Calculated properties

## TiTa4Mo5 (P4/mmm, no. 123)
r2SCAN meta-GGA results
lattice constant a: 3.209 Å
lattice constant c: 15.99 Å